Computed values

a-InGaZnO (In:Ga:Zn = 2:1:2), In atom (bonded to 6 O; 3.03 Å from the defect) at interstitial H (charge -1; as a hydroxyl; nearest metals Zn at 2.6 Å, In at 2.6 Å, In at 2.9 Å, In at 2.9 Å and In at 3.0 Å) | LAK on r2SCAN geometries (remark: such values missed their lab check, which had only other elements; a learned potential made the glass; it may ionize in a larger cell; metals trap two of the electrons, and in HSE06 such forms are almost never as stable as charge +1) | ¹¹⁵In NQCC (C_Q): 204 MHz
the product complex of the gas-phase abstraction MoOCl3 + SiCl3 → MoOCl2 + SiCl4, triplet | PW6B95-D3(BJ)//ωB97X-D3(BJ) (remark: not checked against measurements) | ΔH(298 K) relative to separated reactants: -138.7 kJ/mol
clean copper (111) surface, reaction Ta(NMe2)5 → Ta(NMe2)4* + NMe2* (dissociative adsorption), surface cell area 0.88 nm² | rev-vdW-DF2//r2SCAN+rVV10 (remark: r2SCAN+rVV10 missed its lab check on barriers; crowded by its periodic images) | energy barrier measured from the adsorbed state: 1.38 eV | transition-state energy relative to the separated reactants: 0.36 eV | reverse reaction barrier: 0.71 eV | overall kinetic barrier (largest cumulative energy climb between any state and a later one): 1.38 eV
the reaction SiHF3* → SiHF2* + F* on Si-terminated HfSi(210) (axes b < c < a) | r2SCAN+rVV10//rev-vdW-DF2 (remark: the same calculation in rev-vdW-DF2 missed its lab check) | intrinsic activation energy of the surface step, from the adsorbed reactant: 0.29 eV | Ea,app (from the gas-phase reactant): -0.92 eV
monoclinic hafnia, S-Y pair (S_O–Y_Hf), charge 0, spin 1/2, on the O site with 3 Hf at a mean 2.08 Å, about C1 symmetry, nucleus: S with 2 O at 2.35 to 2.56 Å, 3 Hf at 2.44 to 2.76 Å and 1 Y at 2.90 Å, part of the defect and with the most spin | HSE06 (remark: this charge is never the stable one; the isotropic part lacks core polarization) | isotropic component of the sulfur-33 hyperfine interaction: 30.0 MHz | uniaxial hyperfine constant (A∥ − a)/2 of sulfur-33: 60.0 MHz
bulk AlSb (F-43m) in which Zn substitutes for 6.25% of the Al (N_Zn = 1.1×10²¹ cm⁻³), without spin-orbit coupling, r2SCAN+rVV10 cell size and shape kept as before doping, periodically spaced neutral dopants | LAK on r2SCAN geometries (remark: the same calculation in HSE06 missed its lab check) | hole effective mass from the plasma frequency: 0.441 mₑ | unscreened Drude plasma energy: 1.83 eV
amorphous indium gallium oxide with an atomic In:Ga ratio of 1:2, Ga atom (bonded to 4 O; to 5 O without the defect; 2.70 Å from the defect) at an O vacancy holding two H (charge +2; as one H on metal and a hydroxyl; the missing O was bonded to 2 In and 1 Ga; nearest metals Ga at 1.9 Å, In at 2.3 Å, In at 2.4 Å, In at 3.4 Å and Ga at 3.5 Å) | r²SCAN (remark: such values missed their lab check; a learned potential made the glass; includes a lasting rearrangement of the glass; the sign means little, as η is near 1) | ⁷¹Ga QCC (C_Q): 28.7 MHz | EFG asymmetry parameter η: 0.99
CH3CH2I* → CH3CHI* + H* on Mo(110) precovered with 1.7 C6H6/nm², 1.75 nm² surface supercell | RPBE//rev-vdW-DF2 (remark: only an estimate, as no saddle converged; a reactant or product has no intact minimum; further bonds break past the saddle) | intrinsic activation energy of the surface step, from the adsorbed reactant: 0.67 eV
the gas-phase dissociation WCl5(OtBu) → WCl5 + OtBu | r2SCAN-D4//ωB97X-D3(BJ) (remark: not checked against measurements) | bond dissociation energy (BDE) at 0 K: 3.13 eV
SiCl4 adsorbed on Si-terminated PtSi(011) (axes b < a < c) precovered with 17.7 Pt per nm², 1.58 nm² cell | r2SCAN+rVV10//rev-vdW-DF2 (remark: the same calculation in rev-vdW-DF2 missed its lab check on clean surfaces; it binds differently on the clean surface) | E_ads − E_ads(clean surface), positive if weaker: -0.39 eV
silicon, Al-Ga pair (Al_Si–Ga_Si), overall spin moment 1 μB when the defect charge is -1, 0 μB when it is -2 | r2SCAN + one-dimensional multiphonon theory with HSE06 coupling (remark: the pair isn't bound at some charges; from an extrapolated curve; other routes probably dominate; such values missed their lab check badly, and real capture can be far faster) | direct multiphonon hole capture cross-section at 300 K, charge state -2: 1.3e-19 cm²
rutile (titania), Tc at the Ti position (Tc_Ti), charge +1, spin 1, about C2 symmetry, nucleus: Tc with 6 O at 1.85 to 2.04 Å, part of the defect and with the most spin | r2SCAN on HSE06 geometries (remark: not checked against measurements) | ⁹⁹Tc nuclear quadrupole coupling constant (NQCC), eQV_zz/h: 27.5 MHz
gaseous NiCl2(C2H4), name: dichloro(ethylene)nickel | G0W0@ωB97X-D3(BJ)//ωB97X-D3(BJ) (remark: not checked against measurements) | ionisation energy of occupied level 25, counted from the highest, degenerate levels grouped: 16.3 eV | ionisation energy of occupied level 26, counted from the highest, degenerate levels grouped: 17.9 eV | ionisation energy of occupied level 27, counted from the highest, degenerate levels grouped: 21.1 eV | ionisation energy of occupied level 28, counted from the highest, degenerate levels grouped: 21.1 eV | ionisation energy of occupied level 29, counted from the highest, degenerate levels grouped: 24.0 eV | ionisation energy of occupied level 30, counted from the highest, degenerate levels grouped: 24.2 eV
baddeleyite (zirconium dioxide), Nb-Sr pair (Nb_Zr–Sr_Zr), charge -2, spin 1/2, about C1 symmetry, nucleus: Zr with 7 O at 2.06 to 2.27 Å, 3.41 Å from the atom with the most spin | r2SCAN on HSE06 geometries (remark: not checked against measurements) | ⁹¹Zr nuclear quadrupole coupling constant (NQCC): -23.0 MHz
Al(dmap)(CH3)2(ads) → Al(CH3)2(ads) + dmap(ads) on Al-terminated NiAl(100), dmap: 1-dimethylamino-2-propoxide | RPBE//rev-vdW-DF2 | intrinsic activation energy of the surface step, from the adsorbed reactant: 0.32 eV | Ea,app (from the gas-phase reactant): -0.24 eV
wurtzite AlN (space group P63mc), Mg on Al's site next to Ti on Al's site, charge +1, spin 1/2, about Cs symmetry, nucleus: N with 4 Al at 1.89 to 1.90 Å, 2.9 Å from the atom with the most spin, mean of 2 alike | HSE06 | smallest-magnitude principal value of the ¹⁴N hyperfine tensor: -0.66 MHz | intermediate-magnitude principal value of the ¹⁴N hyperfine tensor: -0.70 MHz | ¹⁴N hyperfine A-tensor eigenvalue with the largest absolute value: 9.05 MHz | core spin-polarisation contribution to the ¹⁴N Fermi contact term: -3.13 MHz
amorphous In-Zn oxide (In:Zn = 1:2), O atom (bonded to 1 In and 3 Zn; 3.76 Å from the defect) at interstitial H (charge +1; as a hydroxyl; nearest metals Zn at 2.3 Å, In at 2.5 Å, In at 2.6 Å, In at 2.8 Å and In at 2.9 Å) | r²SCAN (remark: not checked against measurements; a learned potential made the glass; without the cell's charged background, about 0.2 eV higher per unit of positive charge; with the core hole its sign may differ) | ΔEB(O 1s, initial state) with respect to the pristine-film O average: 0.06 eV | O 1s binding energy shift without final-state effects, relative to the same atom in the absence of the defect: 0.02 eV
SiO2 on biaxially strained Si0.5Ge0.5(001) (in-plane lattice constant of Si), Si dangling bond (backed by two Si and one Ge, a centre of the Pb family) with added F near the interface, distance from interface 1 into the Si0.5Ge0.5: 0.9 Å | TASK (remark: one site in one model; one charge is only metastable; a lower structure may be missing; the passivant doesn't stay bonded at the defect; the defect moves or rebonds away from this site; its rebonding leaves an atom further out short of a bond; the same calculation in HSE06 missed its lab check) | trap energy ET − EV for the 0/-1 transition, with respect to the Si0.5Ge0.5 valence band: 2.25 eV
slab of hexagonal wurtzite Zn0.67Mg0.33O(0001) in contact on both sides with the Ti-terminated surface of short-circuited TiB2(0001) electrodes, thickness 8 cation planes, zigzag-chain ordered alloy (minority cation), AlB2-type TiB2 electrodes strained to the film's lattice, monodomain | HSE06 band edges on the r2SCAN+rVV10 line-up (remark: this method missed its lab check; the electrode is strained by up to 7.3%; an interface reacted; carriers spilled into the film in r2SCAN+rVV10, so barriers and fields reflect a pinned band edge, not the interface) | electron Schottky barrier height with polarization pointing away from the interface: -0.84 eV | electron Schottky barrier height with polarization pointing toward the interface: 0.90 eV | EF − EV at the interface that the polarisation points away from: 4.26 eV | hole Schottky barrier height with polarization pointing toward the interface: 2.52 eV
CH2 on Ru(0001) with 0.6 p-cymene nm⁻² preadsorbed, 1.59 nm² cell, cymene: p-cymene | rev-vdW-DF2 | q_ads (Bader): -0.48 e | adsorption-induced work function change: -0.11 eV | highest harmonic vibrational frequency of the adsorbate: 2943 1/cm
gaseous As(OH)2, name: dihydroxoarsenic | binary-encounter-Bethe (BEB) theory on G0W0 levels//ωB97X-D3(BJ) (remark: this method missed its lab check) | peak electron-impact TICS: 7.79 Å²
4H-silicon carbide (space group P63mc, No. 186), N-H pair (N_C–H_i), lowest-energy configuration for each charge state | DD-r2SCAN (remark: not checked against measurements) | relaxation volume in charge state 0: -0.2 Å³ | rate of change of formation energy with (001) in-plane biaxial tensile strain at charge 0: 30 meV/% | strain derivative of the defect formation energy for uniaxial stress along [100] (tensile strain positive), charge state 0, minimum over defect orientations: 1 meV/% | highest slope of formation energy vs. tensile strain among defect orientations, uniaxial stress along [100], charge 0: 34 meV/%
clean rhodium (111) surface, reaction SiCl4 → SiCl3* + Cl* (dissociative adsorption), surface cell area 0.99 nm² | transition-state theory on r2SCAN+rVV10 (remark: this method missed its lab check on barriers; r2SCAN+rVV10's magnetism here may be an artefact) | log₁₀ of the first-order rate constant for reaction from the adsorbed state, in s⁻¹, at 100 °C: 8.5 | log₁₀ of the first-order rate constant for reaction from the adsorbed state, in s⁻¹, at 200 °C: 9.3 | log₁₀ of the first-order rate constant for reaction from the adsorbed state, in s⁻¹, at 300 °C: 9.8 | log₁₀ of the first-order rate constant for reaction from the adsorbed state, in s⁻¹, at 400 °C: 10.2
thermal ALD of RhAl on Al/Rh-terminated RhAl(110) from RhCp(CO)2, then Al(C2H5)3, doses: 10 Pa for 2 s then 100 Pa for 10 s, with 5 s purges | a mean-field microkinetic model on RPBE//rev-vdW-DF2 (worse than guessing on published processes) (remark: this model missed its lab check; the model has no sink for the precursor's carbon, so any that stays limits growth; no growth of RhAl; that may be false, as this functional puts deposition too far uphill) | net areal density of Al atoms added per cycle at 100 °C: 0.00 atoms/nm² | net areal density of Rh atoms added per cycle at 100 °C: 0.00 atoms/nm²
amorphous indium zinc oxide with an atomic In:Zn ratio of 2:1, In atom (bonded to 6 O; 3.00 Å from the defect) at interstitial H (charge -1; as a hydroxyl; nearest metals Zn at 2.5 Å, Zn at 2.7 Å, In at 2.7 Å, In at 3.0 Å and In at 3.0 Å) | HSE06 on r2SCAN geometries (remark: such values missed their lab check, which had only other elements; a learned potential made the glass; the structure isn't a minimum in HSE06; it may ionize in a larger cell; metals trap two of the electrons, and in HSE06 such forms are almost never as stable as charge +1; includes a lasting rearrangement of the glass) | ¹¹⁵In NQCC (C_Q): 158 MHz
amorphous gallium zinc oxide with an atomic Ga:Zn ratio of 5:1, O atom (bonded to 4 Ga; to 3 Ga without the defect; 2.94 Å from the defect) at an O vacancy with one H 2.9 Å away (charge -1; as H on metal; the missing O was bonded to 3 Ga; the metals nearest to the vacant site are Ga at 1.6 Å, Ga at 1.6 Å, Ga at 2.1 Å, Ga at 3.4 Å and Ga at 3.4 Å) | LAK on r2SCAN geometries (remark: such values missed their lab check; a learned potential made the glass; metals trap two of the electrons; the sign means little, as η is near 1) | ¹⁷O quadrupolar coupling constant C_Q: 2.35 MHz
atomic H adsorbed on Al-terminated RuAl(100) precovered with 2.5 acac per nm², 1.61 nm² cell, acac: acetylacetonate | optB88-vdW//rev-vdW-DF2 (remark: the same calculation in rev-vdW-DF2 missed its lab check on clean surfaces) | ΔE_form, H2(g) reference: -0.33 eV
ZrC (space group Fm-3m), interstitial B, under 1 bar each of B2H6 and H2, if no compound forms | PBEsol on rescaled r2SCAN geometries (remark: not checked against measurements) | log₁₀ ceq (dissolved B atoms per host atom, T = 100 °C): -24.8 | log₁₀ ceq (dissolved B atoms per host atom, T = 400 °C): -11.3 | log₁₀ ceq (dissolved B atoms per host atom, T = 800 °C): -4.9
B in an interstitial site at the commensurate WSi2(110)/TiN(111) interface, WSi2 in its tetragonal form and TiN with N termination, 0.71 nm² of interface per solute atom, surface cell ratio 4:9, relative rotation 0.2°, residual TiN strain 1.2% / 0.4% | r²SCAN (remark: this method missed its lab check; an idealized interface, with no sites tried inside the TiN; the fracture surfaces are metastable) | free-surface minus interface segregation energy per solute atom (Rice-Wang, negative = embrittling), with the solute on the WSi2 fracture surface: -0.14 eV | areal change in work of separation caused by the solute (negative if embrittling), solute on the WSi2 fracture surface: -0.03 J/m2
a-InGaZnO (In:Ga:Zn = 1:1:2), O atom (of a hydroxyl; neighbours Zn at 1.90 Å (which has 4 O), Zn at 2.06 Å (4 O), In at 2.32 Å (6 O); H at 1.008 Å; 1.01 Å from the defect) at interstitial H (charge +1; as a hydroxyl; nearest metals Zn at 2.4 Å, Zn at 2.6 Å, Zn at 2.8 Å, Ga at 2.9 Å and In at 3.0 Å), broadening width 1 eV, energies corrected to reproduce the experimental peak in ZnO | r2SCAN with half a core hole (remark: such values missed their lab check; a learned potential made the glass; includes a lasting rearrangement of the glass) | O K-edge XAS peak position (5th of 5 peaks): 544.6 eV
Pca2₁ Hf0.5Zr0.5O2 with 12.5% Eu on cation sites, compensated by vacancies on 3.12% of O sites, σ = 0, single SQS configuration, Hf14Zr14Eu4O62 | PBEsol (remark: not checked against measurements) | lattice parameter a: 5.261 Å | b-axis lattice constant: 5.083 Å | cell parameter c: 5.132 Å
interstitial H in the Si3N4/Si(111) interface region, 3.1 Å from interface 2 in a-Si3N4, bonded to 2 Si for q = +1 and to 1 Si for q = -1 | HSE06 (remark: one site in one model; one charge is only metastable; includes a wider rearrangement of the stack; not converged with the cell's size; its depth differs with its charge; this method missed its lab check; includes rebonding) | ΔQ = (Σ mi ΔR_i²)^½ between charge states +1 and -1: 17.9 amu^½ Å